Calculated properties

[BLYP] yttrium indium scandium nitride YInSc₅N₇ (Cm) (remark: doubtful: it includes the strain energy of another functional's geometry): Y₂Sc₅N₇–In₂Sc₅N₇ mixing energy (C2/m endmembers as reference) = 1.060 meV per atom